DFT results

Task: estimate the SOGGA result for BaSr3La4N4Se4 (P1).
Answer: calculated energy band gap 1.21 eV

Task: estimate the hybrid DFT (HSE06) result for double perovskite NaCs2SbCl6 (Fm-3m, #225).
Answer: calculated maximum bandgap in the neighbourhood of the Fermi energy 3.888 eV and calculated occupied-unoccupied gap 3.888 eV

Task: estimate the hybrid DFT (HSE06) result for the (11-20) V4N2PAs surface (P-6m2, #187) (6.0 Å film).
Answer: calculated energy band gap 0.00 eV

Task: estimate the r²SCAN+rVV10 result for InZnCoZr (F-43m, #216).
Answer: mean density of states in a window of roughly ±0.4 eV centred on EF 0.442 states/eV per atom

Q: What does DFT (r2SCAN) give for S substituting for P (site 6 of 6) in Ga3In4P6As (Imm2, #44) (1 in 12)?
A: The lattice parameter along the a axis is 4.108 angstrom, the b lattice parameter is 4.057 angstrom, the length of lattice vector c is 40.15 angstrom, the average nearest-neighbor distance at the 4-coordinate dopant site is 2.545 angstrom and the ΔV/V (per-atom volumes) is 0.889 %.

Task: estimate the HSE12s result for the (11-20) surface of SrHSBr (P63mc) (7.0 Å film) (remark: doubtful: it includes the strain energy of another functional's geometry).
Answer: surface energy 0.34 J/m2

Q: What does N12 give for Hg substituting for Ga (14-fold site) in Ga4PtIr3 (P4/mmm, #123) (1 in 16) (remark: doubtful: it includes the strain energy of another functional's geometry)?
A: The substitution energy is 2.50 eV.

Task: estimate the DFT (r2SCAN) result for U2SiGeO8 (I-4, #82) (remark: doubtful).
Answer: calculated energy band gap 0.00 eV

Task: estimate the r²SCAN+rVV10 result for Co2HfSc (P4/mmm, #123).
Answer: mean density of states in a window of roughly ±0.4 eV centred on EF 0.370 states/eV per atom, spin polarization near the Fermi level 55.28 % and largest atomic spin magnetic moment 1.196 Bohr magnetons

Q: What does DFT (PBEsol) give for Ca5Ag (C2/m)?
A: The mean density of states in a window of roughly ±0.4 eV centred on EF is 1.093 states/eV per atom.

Q: What does PBEsol+DMFT give for CsCl-type RuV?
A: The largest long-lived d-shell local moment in the paramagnetic state is 0.453 Bohr magnetons and the maximum instantaneous local moment of a d shell is 1.889 Bohr magnetons.

Q: What does B1WC give for Ag substituting for Cu (site 2 of 2) in Cu3TaSe2Te2 (Cmm2) (1 in 12)?
A: The calculated maximum bandgap in the neighbourhood of the Fermi energy is 2.048 eV and the calculated occupied-unoccupied gap is 2.048 eV.

Task: estimate the DFT (r2SCAN) result for a neutral vanadium vacancy defect (site 3 of 4) in AuV8Ta3 (P3m1, #156) (36-atom cell).
Answer: average outward displacement of the defect's nearest neighbors -0.142 angstrom and greatest distance moved by any host atom 0.281 angstrom

Task: estimate the DFT-LDA result for a sheet of AsSeCl (P63mc) (3 layers) (remark: doubtful).
Answer: E_vac − E_VBM 6.75 eV

Task: estimate the DFT (r2SCAN) result for the (100) surface of MnAg3S4 (I-42m) (8.4 Å film).
Answer: average nearest-neighbor distance 2.257 angstrom, geometric slab thickness excluding atomic radii 8.650 angstrom and closest atom–atom distance 2.077 angstrom

Task: estimate the MACE-MPA-0 (machine-learned potential) result for Cu5Ag (Amm2, #38).
Answer: bulk modulus B0 120 GPa

Task: estimate the DFT (PBEsol) result for Pt5PdGe3 (Amm2, #38).
Answer: aggregate shear-wave velocity VS 1.611 km/s and Debye temperature ΘD from the average sound velocity 219.7 K

Q: What does DFT-LDA give for Si substituting for As in InAsS (P21/m, #11) (1 in 8)?
A: The calculated occupied-unoccupied gap is 0.000 eV.

Task: estimate the hybrid DFT (HSE06) result for Mn substituting for Sc (site 2 of 3) in InSc3N4 (Pmmn, #59) (1 in 12).
Answer: substitution energy 4.07 eV

Q: What does MACE-MPA-0 (machine-learned potential) give for the (11-20) surface of LaZnPS (R-3m) (10.8 Å film)?
A: The surface energy is 0.59 J/m2.

Q: What does DFT (r2SCAN) give for vanadium substituting for Sb in Cu3SbSe4 (I-42m, #121) (1 in 4)?
A: The lattice parameter along the a axis is 5.630 angstrom, the length of lattice vector c is 11.17 angstrom, the average nearest-neighbor distance at the 4-coordinate dopant site is 2.338 angstrom and the ΔV/V (per-atom volumes) is -2.310 %.

Task: estimate the DFT (r2SCAN) result for a neutral Ge vacancy defect (site 1 of 2) in GeSiC3 (Cm, #8) (50-atom cell).
Answer: mean density of states in a window of roughly ±0.4 eV centred on EF 0.112 states/eV per atom

Q: What does PET-OMat-S (machine-learned potential) give for CoMn2S4 (C2/m) (remark: not the ground state)?
A: The E_form is -0.56 eV atom⁻¹.

Q: What does DFT (r2SCAN) give for Y2GaTe (R-3m)?
A: The bulk modulus B0 is 61 GPa.

Q: What does hybrid DFT (HSE06) give for Zn3PdY3Ge2 (P-62m, #189)?
A: The calculated energy band gap is 0.00 eV.

Q: What does r²SCAN+D3(BJ)-ATM give for a neutral Ag-on-I antisite in Ba2AgO6I (R-3) (40-atom cell) (remark: doubtful)?
A: The calculated maximum bandgap in the neighbourhood of the Fermi energy is 0.221 eV.

Task: estimate the MACE-MPA-0 (machine-learned potential) result for Ba2SiS4 (P21/m, #11).
Answer: VRH shear modulus G 14.78 GPa, Young's modulus (Voigt–Reuss–Hill average) 38.15 GPa, Γ-point frequency of the computational cell's topmost phonon branch 507.6 1/cm, Hill-averaged Poisson ratio 0.290, aggregate compressional wave velocity VP 3.711 km/s and aggregate shear-wave velocity VS 2.017 km/s

Q: What does DFT (PBEsol) give for the (11-20) ScRbTe2 surface (P63/mmc, #194) (10.6 Å film)?
A: The CBM depth below vacuum is 3.18 eV.

Task: estimate the r²SCAN+rVV10 result for Mn substituting for Cu in L10 CuAu (P4/mmm, #123) (1 in 16) (remark: doubtful).
Answer: substitution energy -0.49 eV

Task: estimate the DSH result for P substituting for O (site 1 of 3) in SnSr2O4 (P42/ncm, #138) (1 in 16).
Answer: calculated occupied-unoccupied gap 1.898 eV, M_tot per cell 1 Bohr magnetons and largest atomic spin magnetic moment 0.530 Bohr magnetons

Q: What does HSE12s give for the (001) TlKCl4 surface (I41/a, #88) (15.1 Å film)?
A: The E_vac − E_VBM is 8.84 eV.

Task: estimate the vdW-DF3-opt1 result for the (001) In2PdCa surface (Cmcm, #63) (3.9 Å film).
Answer: mean density of states in a window of roughly ±0.2 eV centred on EF 1.203 states/eV per atom